Computed values

formula, space group, case, method, remark, result
Y2CBr2, R-3m, +1.2% shear strain between [11-20] and [0001], HSE06+D3, -, average distance from each atom to its closest neighbor 2.673 Å; shortest Br–neighbor distance in the first coordination shell 2.885 Å; d_max from Br to its first coordination shell 2.887 Å
ZrSi2CGe2, Imm2, "+3% biaxial strain in the (100) plane, other dimensions held", r²SCAN, -, average distance from each atom to its closest neighbor 2.225 Å; shortest Ge–neighbor distance in the first coordination shell 2.444 Å; d_max from Ge to its first coordination shell 2.546 Å
monoclinic indium tantalate, -, "+1% biaxial strain in the (001) plane, other dimensions held", HSE06, -, average distance from each atom to its closest neighbor 1.968 Å; shortest In–neighbor distance in the first coordination shell 2.148 Å; d_max from In to its first coordination shell 2.261 Å
MnInGaTe4, I-4, on the lattice of MgInGaTe4, PBEsol, -, average distance from each atom to its closest neighbor 2.685 Å; Mn-site bond length averaged over the 4 nearest neighbours 2.713 Å
Ga7PAs6, I-4m2, on the lattice of Ga7PSb6, r²SCAN, -, average distance from each atom to its closest neighbor 2.610 Å; As-site bond length averaged over the 4 nearest neighbours 2.622 Å
ordered Mg0.2Zn0.8Se, I-4m2, on the lattice of MgZn4S5, r²SCAN, -, average distance from each atom to its closest neighbor 2.350 Å; Se-site bond length averaged over the 4 nearest neighbours 2.358 Å
ordered Ba0.8Sr0.2Te, R-3m, "+3.6% uniaxial strain along [0001], other dimensions held", HSE06, -, average distance from each atom to its closest neighbor 3.519 Å; shortest Ba–neighbor distance in the first coordination shell 3.552 Å; d_max from Ba to its first coordination shell 3.554 Å
W2AuPd3, Pmm2, "+2.4% uniaxial strain along [001], other dimensions held", r²SCAN, -, average distance from each atom to its closest neighbor 2.755 Å; shortest Pd–neighbor distance in the first coordination shell 2.739 Å; d_max from Pd to its first coordination shell 2.960 Å
AgBiOTe, P4/nmm, +1.5% shear strain between [001] and [110], r²SCAN, -, average distance from each atom to its closest neighbor 2.619 Å; shortest Ag–neighbor distance in the first coordination shell 2.878 Å; d_max from Ag to its first coordination shell 2.913 Å
HfNbRuZn, I4/mmm, +1.12% shear strain between [001] and [110], r²SCAN, -, average distance from each atom to its closest neighbor 2.755 Å; shortest Ru–neighbor distance in the first coordination shell 2.735 Å; d_max from Ru to its first coordination shell 2.769 Å
LaAuAs, P63/mmc, on the lattice of LaPdAs, r²SCAN, -, average distance from each atom to its closest neighbor 2.775 Å; Au-site bond length averaged over the 3 nearest neighbours 2.544 Å
Hf10PbSi, C2/m, on the lattice of Ti10PbSi, r²SCAN, -, average distance from each atom to its closest neighbor 2.778 Å; Hf-site bond length averaged over the 12 nearest neighbours 2.903 Å
CsKSb2SSe3, P1, "-2.25% biaxial strain in the (001) plane, other dimensions held", r²SCAN, -, average distance from each atom to its closest neighbor 2.742 Å; shortest Cs–neighbor distance in the first coordination shell 3.465 Å; d_max from Cs to its first coordination shell 3.678 Å
Mn2GaC, P63/mmc, on the lattice of Mo2GaC, r²SCAN, -, average distance from each atom to its closest neighbor 2.253 Å; Mn-site bond length averaged over the 3 nearest neighbours 2.064 Å
zinc-blende SiGe, F-43m, "+2% biaxial strain in the (110) plane, other dimensions held", r²SCAN, -, average distance from each atom to its closest neighbor 2.424 Å; shortest Ge–neighbor distance in the first coordination shell 2.424 Å; d_max from Ge to its first coordination shell 2.442 Å
Pb2BiSbSe5, Cm, on the lattice of Sn2BiSbSe5, r²SCAN, -, average distance from each atom to its closest neighbor 2.806 Å; Pb-site bond length averaged over the 6 nearest neighbours 3.025 Å
Zr3RhSi3Ge2, P-62m, on the lattice of Zr3RhGa3Ge2, r²SCAN, -, average distance from each atom to its closest neighbor 2.638 Å; Si-site bond length averaged over the 12 nearest neighbours 2.896 Å
TiAl3-type VPd3, -, "+2% biaxial strain in the (001) plane, other dimensions held", r²SCAN, -, average distance from each atom to its closest neighbor 2.767 Å; shortest V–neighbor distance in the first coordination shell 2.767 Å; d_max from V to its first coordination shell 2.781 Å
Hf2VTiN4, Pmm2, on the lattice of Hf2ZrTiN4, r²SCAN, -, average distance from each atom to its closest neighbor 2.197 Å; V-site bond length averaged over the 6 nearest neighbours 2.249 Å
CsCl-type MnPd, -, +5.4% shear strain between [110] and [001], r²SCAN, not the ground state, average distance from each atom to its closest neighbor 2.625 Å; shortest Mn–neighbor distance in the first coordination shell 2.625 Å; d_max from Mn to its first coordination shell 2.763 Å
Sc2GeSe, R-3m, +3.38% shear strain between [0001] and [1-100], r²SCAN, -, average distance from each atom to its closest neighbor 2.693 Å; shortest Ge–neighbor distance in the first coordination shell 2.674 Å; d_max from Ge to its first coordination shell 2.717 Å
wurtzite indium antimonide, -, +1.5% shear strain between [0001] and [1-100], r²SCAN, -, average distance from each atom to its closest neighbor 2.833 Å; shortest Sb–neighbor distance in the first coordination shell 2.833 Å; d_max from Sb to its first coordination shell 2.846 Å
NbIr3, P63/mmc, on the lattice of WIr3, r²SCAN, -, average distance from each atom to its closest neighbor 2.706 Å; Nb-site bond length averaged over the 12 nearest neighbours 2.741 Å
Ca4ZnO5, I4, +1.8% shear strain between [001] and [110], HSE06, -, average distance from each atom to its closest neighbor 2.241 Å; shortest Zn–neighbor distance in the first coordination shell 2.050 Å; d_max from Zn to its first coordination shell 2.266 Å
Rb2BiIO6, Fm-3m, on the lattice of K2BiIO6, HSE06, -, average distance from each atom to its closest neighbor 2.134 Å; Rb-site bond length averaged over the 12 nearest neighbours 2.964 Å
SrAuH3, R3m, on the lattice of BaAuH3, HSE06, -, average distance from each atom to its closest neighbor 1.912 Å; Sr-site bond length averaged over the 9 nearest neighbours 2.894 Å
Fe2CoNiPd4P4, I-42m, +4.5% shear strain between [100] and [001], r²SCAN, -, average distance from each atom to its closest neighbor 2.222 Å; shortest Co–neighbor distance in the first coordination shell 2.161 Å; d_max from Co to its first coordination shell 2.171 Å
NiAs-type MgSe, P63/mmc, "+1.5% biaxial strain in the (0001) plane, other dimensions held", r²SCAN, -, average distance from each atom to its closest neighbor 2.762 Å; shortest Mg–neighbor distance in the first coordination shell 2.762 Å; d_max from Mg to its first coordination shell 2.762 Å
ordered HgS0.8Se0.2, I4/mmm, on the lattice of Pb5S4Se, r²SCAN, -, average distance from each atom to its closest neighbor 2.677 Å; Hg-site bond length averaged over the 6 nearest neighbours 3.010 Å
SnZr2S2Se4, C2, on the lattice of SnPt2S2Se4, r2SCAN+D3(BJ), -, average distance from each atom to its closest neighbor 2.596 Å; Zr-site bond length averaged over the 6 nearest neighbours 2.625 Å
Hf3Si, Pm-3m, on the lattice of Ti3Si, r²SCAN, -, average distance from each atom to its closest neighbor 2.800 Å; Hf-site bond length averaged over the 12 nearest neighbours 2.800 Å
c-boron arsenide, -, +3.38% shear strain between [110] and [001], r²SCAN, -, average distance from each atom to its closest neighbor 2.051 Å; shortest As–neighbor distance in the first coordination shell 2.051 Å; d_max from As to its first coordination shell 2.096 Å